DFT results

When the elementary step CH₃C(CH₂)O* + O* → CH₂C(CH₂)O* + OH* on Ru(101̄5) is calculated with harmonic transition-state theory on RPBE//rev-vdW-DF2 (remark: the barrier may be too low, as DFT didn't follow the whole path), the log10 of the forward rate constant in s⁻¹ (200 °C, per site at unit coverages) is -2.8, the log10 of the forward rate constant in s⁻¹ (300 °C, per site at unit coverages) is -0.2, the log10 of the forward rate constant in s⁻¹ (400 °C, per site at unit coverages) is 1.7 and the log10 of the backward rate constant in s⁻¹ (300 °C, per site at unit coverages) is 2.6.